Computed values

| formula | case | functional | remark | result |
|---|---|---|---|---|
| the reaction Al(N(CH3)2)2(CH3)* → Al(N(CH3)2)(CH3)* + N(CH3)2* on Al-terminated Al3Ti(110) | - | rev-vdW-DF2 | this method missed its lab check | barrier height from the adsorbed reactant to the transition state 0.78 eV; transition-state energy relative to the gas-phase reactant -1.83 eV |
| dissociation of adsorbed BHF₂ into adsorbed BHF and F on Ru(0001) | - | rev-vdW-DF2 | this method missed its lab check; a reactant or product has no intact minimum | barrier height from the adsorbed reactant to the transition state 0.68 eV; transition-state energy relative to the gas-phase reactant -0.29 eV |
| CH₂CO(a) → CH₂(a) + CO(a) on the rhodium (211) surface | - | rev-vdW-DF2 | this method missed its lab check | barrier height from the adsorbed reactant to the transition state 0.35 eV; transition-state energy relative to the gas-phase reactant -1.75 eV |
| dissociation of adsorbed MoOBr₂ into adsorbed MoBr₂ and O on Mo(321) | - | r2SCAN+rVV10//rev-vdW-DF2 | the same calculation in rev-vdW-DF2 missed its lab check; a pose with a barely broken bond is lower; further bonds break past the saddle | barrier height from the adsorbed reactant to the transition state 0.23 eV |
| surface reaction CNH(ads) → CN(ads) + H(ads) on C49-TiSi₂(021) with Si termination (lattice parameters a < c < b) | - | RPBE//rev-vdW-DF2 | - | barrier height from the adsorbed reactant to the transition state 0.86 eV |
| surface reaction cyclo[CH(SiCl₃)CHCHCHCH](ads) → cyclo[CH(SiCl₂)CHCHCHCH](ads) + Cl(ads) on CoSi₂(110) with mixed Co/Si termination | - | r2SCAN+rVV10//rev-vdW-DF2 | the same calculation in rev-vdW-DF2 missed its lab check | barrier height from the adsorbed reactant to the transition state 0.80 eV; transition-state energy relative to the gas-phase reactant -1.01 eV |
| reaction SiClN(CH3)2* → SiN(CH3)2* + Cl* on Si-terminated ZrSi2(021) (axes c < a < b) | - | RPBE//rev-vdW-DF2 | the barrier may be too low, as DFT didn't follow the whole path | barrier height from the adsorbed reactant to the transition state 0.02 eV |
| elementary step CHCHC* → CHC* + CH* on TiN(100) with mixed N/Ti termination | - | optB88-vdW//rev-vdW-DF2 | the same calculation in rev-vdW-DF2 missed its lab check | barrier height from the adsorbed reactant to the transition state 1.79 eV |
| dissociation of adsorbed cyclo[CCCH₂CH₂CCHCH₂CH] into cyclo[CCCH₂CH₂CCCH₂CH]* and H* on Ir(111) | - | r2SCAN+rVV10//rev-vdW-DF2 | the same calculation in rev-vdW-DF2 missed its lab check | barrier height from the adsorbed reactant to the transition state 0.62 eV |
| SiI₂CH₃* → SiICH₃* + I* on the Si-terminated (101̄1) surface of hexagonal MoSi₂ | - | rev-vdW-DF2 | this method missed its lab check; the surface itself rearranges | barrier height from the adsorbed reactant to the transition state 0.15 eV |
| the reaction CH2CCH2* → CH2CCH* + H* on Si-terminated NiSi2(111) | - | rev-vdW-DF2 | this method missed its lab check | barrier height from the adsorbed reactant to the transition state 1.59 eV; transition-state energy relative to the gas-phase reactant -0.45 eV |
| reaction C₂H₅* → CH₃* + CH₂* on Si-terminated PtSi(011) (axes b < a < c) | - | rev-vdW-DF2 | this method missed its lab check | barrier height from the adsorbed reactant to the transition state 2.59 eV |
| dissociation of adsorbed CH₃OH into adsorbed CH₃O and H on Pt(111) | - | r2SCAN+rVV10//rev-vdW-DF2 | the same calculation in rev-vdW-DF2 missed its lab check | barrier height from the adsorbed reactant to the transition state 0.82 eV; transition-state energy relative to the gas-phase reactant 0.08 eV |
| reaction cyclo[CH2CH2CH2CH2CH2CH2]* → cyclo[CH2CH2CH2CH2CH2CH]* + H* on Al-terminated γ-TiAl(110) | - | optB88-vdW//rev-vdW-DF2 | the same calculation in rev-vdW-DF2 missed its lab check | barrier height from the adsorbed reactant to the transition state 1.56 eV; transition-state energy relative to the gas-phase reactant 1.07 eV |
| the reaction BHBr* → BH* + Br* on W(110) | - | rev-vdW-DF2 | this method missed its lab check | barrier height from the adsorbed reactant to the transition state 0.20 eV |
| reaction Al(iPr-amd)(CH3)2* → Al(iPr-amd)(CH3)* + CH3* on Al/Ni-terminated NiAl(110) | iPr-amd: N,N'-diisopropylacetamidinate | r2SCAN+rVV10//rev-vdW-DF2 | the same calculation in rev-vdW-DF2 missed its lab check; the top lies below the separated reactants or products | barrier height from the adsorbed reactant to the transition state -0.05 eV; transition-state energy relative to the gas-phase reactant -0.92 eV |
| COOH* → CO* + OH* step on the Ni/Si-terminated NiSi(010) slab (bulk axes ordered b < a < c) | - | RPBE//rev-vdW-DF2 | the saddle is mainly another motion than the bond's breaking | barrier height from the adsorbed reactant to the transition state 0.47 eV |
| the reaction SiH2(CH3)2* → SiH(CH3)2* + H* on Cu(111) | - | r2SCAN+rVV10//rev-vdW-DF2 | the same calculation in rev-vdW-DF2 missed its lab check | barrier height from the adsorbed reactant to the transition state 0.03 eV; transition-state energy relative to the gas-phase reactant -0.80 eV |
| the reaction MoH2* → MoH* + H* on Mo/N-terminated β-Mo2N(001) | - | optB88-vdW//rev-vdW-DF2 | the same calculation in rev-vdW-DF2 missed its lab check | barrier height from the adsorbed reactant to the transition state 0.75 eV |
| dissociation of adsorbed AlHI into AlI* and H* on Al-terminated θ-CuAl₂(001) | - | RPBE//rev-vdW-DF2 | - | barrier height from the adsorbed reactant to the transition state 0.44 eV |
| elementary step CH₃NC(CH₃)NCH₂* → CH₃CNCH₃* + CH₂N* on Al₃Sc(111) with mixed Al/Sc termination | - | rev-vdW-DF2 | this method missed its lab check | barrier height from the adsorbed reactant to the transition state 0.81 eV; transition-state energy relative to the gas-phase reactant -2.28 eV |
| AlH₂F(ads) → AlH₂(ads) + F(ads) on Al-terminated Al₃Ta(110) | - | optB88-vdW//rev-vdW-DF2 | the same calculation in rev-vdW-DF2 missed its lab check; the top lies below the separated reactants or products | barrier height from the adsorbed reactant to the transition state 0.63 eV; transition-state energy relative to the gas-phase reactant -1.37 eV |